Simulation summary

ordered In0.25Al0.75P (P-43m, No. 215), Bi incorporated on the Al sublattice, ordered phase of the alloy
functional: DD-RSH-CAM
shortest Bi–P bond length, q = +2: 2.57 Å
distance of the Bi atom from the lattice site, charge +2: 0.00 Å
shortest Bi–P bond length, q = +1: 2.65 Å
distance of the Bi atom from the lattice site, charge +1: 0.00 Å